Calculated properties

capture of a free electron by vapor-phase TiCl3(NC4H8) with dissociation to TiCl3⁻ + NC4H8, ligand: pyrrolidino; PBE0-D3(BJ)//ωB97X-D3(BJ) (remark: not checked against measurements); thermochemical threshold energy at 0 K 0.95 eV
4H-SiC in P63mc, vanadium (V, which isn't a vacancy) on Si's site, on the quasi-cubic site of Si, net spin 1 μB at charge 0 and 2 μB at charge -1; HISS (remark: this method missed its lab check); transition level above valence band (0/-1) 1.98 eV; transition level below conduction band (0/-1) 1.70 eV
gaseous Ni(C10H20N3S2)2 (C10H20N3S2 has SMILES CCN(CC)C(=S)N=C([S-])N(CC)CC), from the crystal with space group P-1, 2 formula units per primitive cell; r2SCAN on an unrelaxed geometry taken from a crystal; energy of the S = 1 state relative to the S = 0 state 123 kJ/mol
reaction N2H4* → 2 NH2* on Ru(0001) precovered with 1.9 (EtCp) per nm², supercell area of 1.59 nm²; harmonic transition-state theory on rev-vdW-DF2 (remark: this method missed its lab check on clean surfaces' barriers); log10 of the forward rate constant in s⁻¹ (200 °C) 10.9; log10 of the forward rate constant in s⁻¹ (300 °C) 11.3; log10 of the forward rate constant in s⁻¹ (400 °C) 11.6; log10 of the backward rate constant in s⁻¹ (300 °C, per site at unit coverages) -5.5